Simulation summary

ωB97M-V//ωB97X-D3(BJ) gives gaseous MoO(NMe2)2 (name: bis(dimethylamido)oxomolybdenum) a change in cation energy upon geometry optimization from the neutral structure of -0.06 eV. r²SCAN on r²SCAN+rVV10 geometries gives a slab model of the monoclinic Hf₀.₅Zr₀.₅O₂ (111) surface (P21/c, free-standing, 5 cation layers) (interleaved Hf and Zr planes, each face modified by 4 replacement(s) of one O with 2 F per 49 Å² cell) (remark: not checked against measurements) a surface formation energy (mean of both faces, relative to the crystal and free HF and H2O at 0 K) of -0.90 J m⁻², an E − E_ref (ref.: bulk monoclinic P21/c with isolated HF and H₂O at 0 K) of -276.0 meV per cation, a substitution energy per O replaced with 2 F, relative to the clean slab, with HF as reactant and H₂O as by-product (negative if exothermic) of -1.768 eV and an absolute value of the vacuum-level discontinuity across the film of 0.20 eV. transition-state theory on r²SCAN+rVV10 predicts that the reaction [C4H11O3Si]* + Mo(CO)6 → [C4H11O3Si]Mo(CO)5* + CO at a full inhibitor layer of butyltrihydroxysilane (bound by Si(nBu)(OH)3 + NH2* → SiC4H11O3* + NH3; 3.4 per nm²), less one molecule per cell, on amorphous Si₃N₄ with 4.3×10¹⁴ cm⁻² NH₂ and 4.3×10¹⁴ cm⁻² NH (1.16 nm² periodic slab, gas held at 10 Pa) (remark: not checked against measurements; an unconfirmed saddle; its edge-sharing tetrahedra may be unusually reactive; one patch of a glass that a learned potential made; the reference layer relaxed to a lower form; the slab has a lower form; with estimated vibrations) has an activation energy for reaction out of the adsorbed state from the Arrhenius equation at 250 °C of 1.37 eV, a lg(A/s⁻¹) for the forward reaction of the adsorbed reactant, T = 250 °C of 11.6, a log k (base 10, k in s⁻¹) for the surface reaction from the adsorbed state at 250 °C of -1.6, a log10(k_rev/s⁻¹) at 250 °C of 7.0 and a log10 of the reactive sticking probability at 250 °C of -11.2. r²SCAN gives titanium at the Σ7 (321)[1̄11] symmetric tilt grain boundary in fcc copper (one Cu atom replaced by solute per 0.96 nm² of GB, 3.4 Å from the boundary plane) (remark: this method missed its lab check) an impurity segregation energy with respect to the substitutional position in bulk Cu (negative = attractive) of -0.21 eV. r²SCAN+rVV10 predicts that the etch step (*O)2SiF2 + H2S(g) → (*O)SiF2(SH) + *OH (H2S breaking the Si-O back bond) on hydroxylated (0001) surface of α-quartz SiO₂ with 9.7 geminal Si-OH groups per nm² (cell area 1.44 nm²) (remark: charges from the smooth valence density) has a total Bader charge Q of the gas-derived atoms in the TS structure of 0.04 e and a net Bader charge on the atoms originating from the gas, with the products adsorbed of 0.06 e. optB88-vdW//rev-vdW-DF2 predicts that RuO₂* → RuO* + O* on Ru(0001) precovered with 3.9 CO/nm² (supercell area of 1.02 nm²) (remark: this method puts whole depositions too far uphill) has a reaction energy with each species adsorbed separately of -0.46 eV. RPBE//rev-vdW-DF2 gives Ni(tmeda) adsorbed on Ni/Si-terminated NiSi(111) (tmeda: tetramethylethylenediamine) (remark: the same calculation in rev-vdW-DF2 missed its lab check) a formation energy ΔE_f with respect to solid nickel and gaseous CH₄, NH₃ and H₂ of 6.15 eV. r²SCAN+rVV10 predicts that trisilylamine adsorbed on Si(111), with one H on each top Si atom (molecular adsorption, coverage 0.87 nm⁻²) has a surface distortion energy of 0.00 eV, an adsorbate distortion energy of 0.00 eV, an adsorbate-surface interaction energy relative to the deformed fragments of -0.32 eV and an adsorption energy contribution from nonlocal vdW correlation of -0.27 eV. DD-PBE0 on HSE06 geometries gives Cu on C's site in C (Fd-3m) (charge -1, spin 1, about C2v symmetry, nucleus: C with 4 C at 1.53 to 1.55 Å, 3.93 Å from the atom with the most spin, mean of 2 alike) an isotropic ¹³C hyperfine coupling constant of 13.3 MHz, an anisotropic ¹³C HFC A_aniso (A∥ = A_iso + 2A_aniso) of 1.88 MHz and a spin density integrated over the atom's Voronoi cell of 0.028 electrons. GGA-PBEsol gives ZrO₂ in the antipolar Pbca structure with a cation-site Ce doping level of 12.5% (fully relaxed, single Zr₂₈Ce₄O₆₄ SQS) a short lattice constant of the pseudocubic cell of 5.080 Å, a b_pc (a_pc ≤ b_pc ≤ c_pc) of 5.124 Å and a pseudocubic long-axis length of 5.280 Å. r²SCAN predicts that an In atom (with a share of the trapped electrons; neighbours O at 2.09, 2.22, 2.27, 2.39 and 2.43 Å; nearest metal In at 2.84 Å; 3.17 Å from the defect) at interstitial H (charge -1; as a hydroxyl; nearest metals Ga at 2.3 Å, Ga at 2.3 Å, Zn at 2.4 Å, Zn at 2.5 Å and In at 3.2 Å) in a-InGaZnO₄ cooled at a rate of 270 × 10¹² K/s (remark: a learned potential made the glass; metals trap two of the electrons, and in HSE06 such forms are almost never as stable as charge +1; includes a lasting rearrangement of the glass) has a number of s electrons gained within the atom's sphere on introducing the defect of 0.08. HSE06 on r²SCAN geometries gives an In atom (neighbours O at 2.09, 2.13, 2.15, 2.24, 2.26 and 2.31 Å; nearest metal In at 3.25 Å; 3.88 Å from the defect) at an O vacancy (charge +1; the missing O was bonded to 1 In, 1 Ga and 1 Zn; nearest metals Ga at 1.7 Å, Zn at 2.0 Å, In at 2.1 Å, In at 3.2 Å and Zn at 3.5 Å) in a-In–Ga–Zn–O with cation ratio In:Ga:Zn = 2:3:1 (remark: not checked against measurements; a learned potential made the glass; this method's Ga and In couplings were 30 to 70% too small in two measured radicals; the isotropic part lacks core polarization; this form is never the stable one in HSE06) an isotropic hyperfine parameter a for In-115 of 49.6 MHz, a smallest-magnitude principal value of the ¹¹⁵In hyperfine tensor of 47.5 MHz, an A_mid(¹¹⁵In) (hyperfine principal value of intermediate magnitude) of 47.7 MHz and an A_max(¹¹⁵In) (hyperfine principal value of largest magnitude) of 53.4 MHz. r²SCAN with HSE06 band edges gives a substitutional vanadium impurity at the La site in hexagonal lanthanum(III) oxide (P3̄m1) (remark: less sure for a partly filled d or f shell; r2SCAN misplaces the host's 4f levels; the host's gap may be too narrow; this method missed its lab check) a charge-state transition level (−1/−2) referenced to the VBM of 4.63 eV and a charge-state transition level (−1/−2) under the CBM of 0.65 eV. r²SCAN+rVV10 gives a free-standing (100) film of 6 cation layers cut from β (C2/m) Ga2O3 (indexed on a 12.2 × 3.0 × 5.8 Å cell, 2×1 cell, with 2 HF taken up on each face per 35 Å² cell) (remark: not checked against measurements) a surface formation energy (mean of both faces, relative to the crystal and free HF at 0 K) of -0.12 J m⁻², an energy relative to the bulk β (C2/m) phase and free HF at 0 K of -23.1 meV per cation and a reaction energy per HF taken up by the bare film (negative if exothermic) of -1.119 eV. PBE0-D3(BJ)//ωB97X-D3(BJ) predicts that the gas-phase ion-pair dissociation e⁻ + RuCl₂ → RuCl⁺ + Cl⁻ + e⁻ (remark: not checked against measurements) has a 0 K thermochemical limit for the reaction of 8.63 eV. r²SCAN+rVV10//rev-vdW-DF2 predicts that the Mo(321) surface reaction C2(ad) → 2 C(ad) (remark: not checked against measurements) has a reaction energy with each species adsorbed separately of 0.34 eV.